Calculated properties

Within HSE06 on r2SCAN geometries, a Ga atom (neighbours O at 1.78, 1.79 and 1.83 Å; H at 1.70 Å; nearest metal Ga at 2.90 Å; 1.7 Å from the defect) at an O vacancy holding one H (charge +1; as H on metal; the missing O was bonded to 2 Ga and 1 Zn; nearest metals Ga at 2.0 Å, Ga at 2.0 Å, Zn at 2.6 Å, Ga at 3.1 Å and Ga at 3.3 Å) in amorphous Ga-Zn oxide (Ga:Zn = 5:1) (remark: such values missed their lab check; a learned potential made the glass) is found to have a quadrupole coupling C_Q of ⁷¹Ga of 24.8 MHz and a field-gradient asymmetry η of 0.20.
Within LAK on r2SCAN geometries, a Ga atom (bonded to 4 O; 3.77 Å from the defect) at interstitial H (charge +1; as a hydroxyl; nearest metals Ga at 2.3 Å, Ga at 2.5 Å, In at 2.5 Å, Ga at 2.6 Å and Ga at 3.0 Å) in In-Ga-O in the amorphous phase (In:Ga at. ratio 1:5) (remark: such values missed their lab check; a learned potential made the glass) is found to have a quadrupole coupling C_Q of ⁷¹Ga of -18.0 MHz.
Within r2SCAN, a Ga atom (bonded to 4 O and 1 H; to 4 O without the defect; 1.97 Å from the defect) at an O vacancy holding one H (charge -1; as H on metal; the missing O was bonded to 3 Ga; nearest metals Ga at 2.0 Å, Ga at 2.0 Å, Ga at 2.6 Å, Ga at 2.7 Å and Ga at 3.0 Å) in Ga2O3 (amorphous) (remark: such values missed their lab check; a learned potential made the glass; metals trap two of the electrons) is found to have a quadrupole coupling C_Q of ⁷¹Ga of 31.1 MHz and a field-gradient asymmetry η of 0.74.